gas-phase dissociative ionization e⁻ + Si(NH2)(NMe2)3 → Si(NMe2)3 + NH2⁺ + 2 e⁻ by B2GP-PLYP-D3(BJ)//ωB97X-D3(BJ) (remark: not checked against measurements) -> thermodynamic energy threshold E$_{thr}$ at 0 K 15.76 eV
gas-phase dissociative ionization e⁻ + SiCl2(OEt) → SiCl2 + OEt⁺ (rearranged) + 2 e⁻ by PBE0-D3(BJ)//ωB97X-D3(BJ) (remark: not checked against measurements) -> thermodynamic energy threshold E$_{thr}$ at 0 K 9.40 eV
the gas-phase dissociative ionization e⁻ + GeH3(NMe2) → GeH2(NMe2)⁺ + H + 2 e⁻ by PBE0-D3(BJ)//ωB97X-D3(BJ) (remark: not checked against measurements) -> thermodynamic energy threshold E$_{thr}$ at 0 K 9.70 eV
gas-phase dissociative electron attachment e⁻ + SbH2(SiMe3) → SbH2 + SiMe3⁻ by PBE0-D3(BJ)//ωB97X-D3(BJ) (remark: not checked against measurements) -> thermodynamic energy threshold E$_{thr}$ at 0 K 1.87 eV